Computed values

According to r2SCAN+rVV10, RbNa2In3I6 (space group No. 12) has a calculated lowest direct bandgap including spin-orbit interaction of 2.39 eV.

At the r2SCAN shifted to the HSE06 gap+SOC level, Li2Po (space group Fm-3m) shows an α_dir(589 nm) of 1.7 per μm and a photovoltaic efficiency limit of a 0.5 μm film from direct optical transitions of 21.0 %.

At the r2SCAN+rVV10 level, C20H20CuN10O8 (space group P-1) shows an electron DOS effective mass of 15 m_e, a CB effective density of states at 300 K of 1.5e+21 cm^-3, a ΔE to next CB (same spin) of 1.72 eV, an E_CBM(opposite spin) − E_CBM of 1.73 eV, an effective mass of a hole (m*_h) of 20 m_e and a hole density-of-states effective mass of 11 m_e.

According to r2SCAN, DyHg3 (space group No. 194) has an average volume per atom of 23 Å^3/atom.

According to r2SCAN+rVV10, Tl5Sb2Br12 (space group No. 12) has an average QTAIM atomic volume of Tl of 31.3 Å³, an average QTAIM atomic volume of Sb of 20.4 Å³ and an average QTAIM atomic volume of Br of 37.0 Å³.

According to r2SCAN+rVV10 shifted to the HSE06 gap, NaRhTe2 (space group No. 164) has a long-wavelength limit of the optical refractive index n_∞ of 3.86, a high-frequency dielectric constant ε_∞ of 14.9, a n at 589 nm of 3.65, a Δn (long-wavelength limit) of 0.789, a birefringence (λ = 589 nm) of 1.319 and a direct absorption edge (α = 1 μm⁻¹) of 1.13 eV.

According to r2SCAN, BaCdO2 (space group No. 62) has a splitting of the top two valence bands of 0.00 eV.

According to r2SCAN+rVV10, Rb2LiNp2S6 (space group No. 12) has a VBM-referenced center of mass of the occupied S 3p partial DOS of -2.07 eV.